Calculated properties

crystal	space group	system	theory	remark	result
splitting of CH3OH* into co-products CH3* and OH* on the (110) face of molybdenum	-	-	harmonic transition-state theory on r2SCAN+rVV10//rev-vdW-DF2	the same calculation in rev-vdW-DF2 missed its lab check on barriers; a lower path, on which other bonds change too, may exist	log10 of the forward rate constant in s⁻¹ (200 °C) 2.2; log10 of the forward rate constant in s⁻¹ (300 °C) 4.2; log10 of the forward rate constant in s⁻¹ (400 °C) 5.5; log10 of the backward rate constant in s⁻¹ (300 °C, per site at unit coverages) -14.9; log10 of the reaction probability per collision from the gas (300 °C) -3.8
4H-SiC	-	Be on the C site, 4H polytype, quasi-cubic (k) C site, charge -2, no free-carrier scattering, 1e20 defects/cm³, averaged over directions	r2SCAN + T-matrix and Boltzmann transport	this method missed its lab check on dopants that give free carriers; the defect's scattering is probably a little low; the change in the bonds probably reaches beyond the atoms calculated	lattice thermal conductivity at 200 K 513 W/(m K); lattice thermal conductivity at 400 K 189 W/(m K); lattice thermal conductivity at 600 K 120 W/(m K)
InGaZnO4 in the amorphous state	-	O atom (bonded to 3 In and 1 Ga; 2.92 Å from the defect) at interstitial H (charge +1; as a hydroxyl; nearest metals In at 2.5 Å, In at 2.7 Å, Ga at 2.7 Å, Ga at 2.9 Å and In at 3.1 Å)	r2SCAN	not checked against measurements; a learned potential made the glass; without the cell's charged background, about 0.2 eV higher per unit of positive charge; with the core hole its sign may differ	initial-state O 1s binding-energy shift (relative to its element's mean in the defect-free film) 0.32 eV; initial-state O 1s binding-energy shift (relative to the same atom without the defect) -0.05 eV
Al7InN8	Cm	Cr in an interstitial position, an ordered alloy	HSE06	a lower state may be missing; this method missed its lab check on levels	emission width at 300 K (electron capture at charge +3) 0.68 eV